DFT results

optPBE-vdW gives PdAuAgIn (I-4m2) a density of electronic states g(E) within roughly 0.2 eV on either side of the Fermi level of 0.389 states/eV per atom and a mean carrier speed at the Fermi energy of 9.381 10⁵ m/s. AM05 predicts that Cu2Al (P4/nmm) has a density of electronic states g(E) within roughly 0.2 eV on either side of the Fermi level of 0.364 states/eV per atom. PBEsol gives NiPtAl2 (P4/mmm, no. 123) (+1.6% strain along the [001] axis, no transverse cell relaxation) a density of electronic states g(E) within roughly 0.2 eV on either side of the Fermi level of 0.433 states/eV per atom and a mean carrier speed at the Fermi energy of 6.362 10⁵ m/s. r2SCAN+rVV10 predicts that RhPt (P4/mmm) has a density of electronic states g(E) within roughly 0.2 eV on either side of the Fermi level of 1.673 states/eV per atom and a mean carrier speed at the Fermi energy of 4.061 10⁵ m/s. WC gives Nb2BSb (P63/mmc, no. 194) (keeping the Nb2BAs lattice) a density of electronic states g(E) within roughly 0.2 eV on either side of the Fermi level of 0.321 states/eV per atom. LDA gives TiTaNb2 (Fm-3m, no. 225) a density of electronic states g(E) within roughly 0.2 eV on either side of the Fermi level of 1.748 states/eV per atom, a mean carrier speed at the Fermi energy of 4.286 10⁵ m/s, a G_VRH of 26.37 GPa, an E_Hill of 75.36 GPa, an elastic modulus C11 of 230.6 GPa and an elastic modulus C12 of 150.1 GPa. PBEsol predicts that V2GaC (R3m, no. 160) has a density of electronic states g(E) within roughly 0.2 eV on either side of the Fermi level of 0.519 states/eV per atom, a mean carrier speed at the Fermi energy of 3.277 10⁵ m/s, a G_VRH of 136.8 GPa, an E_Hill of 331.5 GPa, an elastic modulus C11 of 369.5 GPa and an elastic modulus C12 of 83.52 GPa. HSE12s predicts that Cu2NbAs2 (P-3m1, no. 164) has a density of electronic states g(E) within roughly 0.2 eV on either side of the Fermi level of 0.527 states/eV per atom. r²SCAN gives Ba2PtCu (Amm2, no. 38) a density of electronic states g(E) within roughly 0.2 eV on either side of the Fermi level of 0.646 states/eV per atom, a mean carrier speed at the Fermi energy of 4.241 10⁵ m/s, a G_VRH of 14.55 GPa, an E_Hill of 37.61 GPa, a Hill-averaged Poisson ratio of 0.292 and a longitudinal acoustic velocity (polycrystalline average) of 2.624 km s⁻¹. PBEsol predicts that ordered Sn0.4Ge0.2Si0.4 (R-3m, no. 166) has a density of electronic states g(E) within roughly 0.2 eV on either side of the Fermi level of 0.139 states/eV per atom. r2SCAN+D3(BJ)+SOC gives NbMo2VSi4 (Pmm2, no. 25) a density of electronic states g(E) within roughly 0.2 eV on either side of the Fermi level of 0.523 states/eV per atom. HSE06 gives TiIrCu (Cmcm, no. 63) (at p = 7.5 GPa) a density of electronic states g(E) within roughly 0.2 eV on either side of the Fermi level of 0.180 states/eV per atom.